{"compound": "C-type Sc2O3", "system": "interstitial copper (Cu_i)", "method": "r2SCAN with HSE06 band edges", "remark": "a further charge may be stable; a lower state may be missing; the guest may have taken a host atom's site; a charge may not be stable", "minimum stable charge q_min [e]": -1}
{"compound": "orthorhombic zirconium oxide (ZrO2)", "space_group": "Pca21", "system": "interstitial gold (Au_i)", "method": "DD-RSH-CAM", "remark": "a lower state may be missing; the carriers may be the host's own; a further charge may be stable; the guest may have taken a host atom's site; this method missed its lab check", "minimum stable charge q_min [e]": -1}
{"compound": "2H-WSe2", "system": "gold incorporated on the tungsten sublattice (Au_W)", "method": "DD-RSH-CAM", "remark": "a charge may not be stable", "minimum stable charge q_min [e]": -2}
{"compound": "bixbyite In2O3", "system": "interstitial ruthenium (Ru_i)", "method": "DD-RSH-CAM", "remark": "a lower state may be missing; a further charge may be stable; this method missed its lab check", "minimum stable charge q_min [e]": 0.00}
{"compound": "cubic magnesium oxide (MgO)", "space_group": "Fm-3m", "system": "cobalt incorporated on the magnesium sublattice (Co_Mg)", "method": "DD-RSH-CAM", "remark": "this method missed its lab check", "minimum stable charge q_min [e]": -1}
{"compound": "zinc-blende ZnTe", "system": "interstitial cobalt (Co_i)", "method": "HSE", "remark": "a lower state may be missing; a charge may not be stable; this method missed its lab check", "minimum stable charge q_min [e]": -1}
{"compound": "zinc-blende ZnSe", "space_group": "F-43m", "system": "Cr on Zn's site", "method": "r2SCAN with HSE06 band edges", "remark": "this method missed its lab check", "minimum stable charge q_min [e]": -1}
{"compound": "α-Ge", "system": "substitutional niobium impurity (Nb_Ge)", "method": "HSE", "remark": "a charge may not be stable; a further charge may be stable; this method missed its lab check", "minimum stable charge q_min [e]": -2}
{"compound": "diamond (C)", "system": "interstitial iron (Fe_i)", "method": "HSE", "remark": "a lower state may be missing; this method missed its lab check", "minimum stable charge q_min [e]": -2}
{"compound": "monoclinic Al7BN8", "space_group": "Cm", "system": "beryllium incorporated on the boron sublattice (Be_B), an ordered alloy", "method": "DD-RSH-CAM", "remark": "a lower state may be missing; a further charge may be stable; this method missed its lab check", "minimum stable charge q_min [e]": -1}
{"compound": "ZrSiO4", "space_group": "I41/amd", "system": "P on Zr's site", "method": "HSE", "remark": "a charge may not be stable; the carriers may be the host's own; this method missed its lab check", "minimum stable charge q_min [e]": -3}
{"compound": "orthorhombic Si2ON2", "space_group": "Cmc21", "system": "gallium incorporated on the silicon sublattice (Ga_Si)", "method": "HSE", "remark": "a further charge may be stable; a lower state may be missing; not checked against measurements", "minimum stable charge q_min [e]": -3}